Computed values

r2SCAN+rVV10 run on Zn2OsCl8 (P-1) finished: Os spin moment magnitude (with SOC) = 1.09 Bohr magnetons